DFT results

When PbCu2TeS2 (Cmc2_1, no. 36) is calculated with DFT-PBEsol, the bulk modulus is 56 GPa.

When monoclinic samarium niobate is calculated with DFT-r2SCAN, the bulk modulus is 140 GPa.

We ran r²SCAN+U on bradleyite (Na3Mg(CO3)(PO4)) and found that its bulk modulus is 69 GPa.

When perovskite manganese(II) titanate is calculated with r²SCAN+U, the bulk modulus is 205 GPa. Experiment gives it a bulk modulus of 227 GPa (perovskite, GdFeO3 type (MnTiO3 III), isothermal, compressibility).